{"formula": "baddeleyite-type hafnium dioxide", "case": "Ta in an interstitial position, net spin 0 μB at charge +5 and 1 μB at charge +4", "xc": "r2SCAN", "remark": "the same atoms are lower as another defect; an unsure charge correction; such barriers missed their lab check, and real ones can be far lower", "Marcus-theory energy barrier to electron capture, initial charge +5 [eV]": 1.37}
{"formula": "diamond cubic Si", "sg": "Fd-3m", "case": "Au on Si's site, net spin 2 μB at charge +1 and 1 μB at charge 0", "xc": "HISS", "remark": "the spin is unsure; such barriers missed their lab check, and real ones can be far lower", "Marcus-theory energy barrier to electron capture, initial charge +1 [eV]": 1.43, "Marcus barrier height for hole trapping at the defect with charge 0 [eV]": 0.11}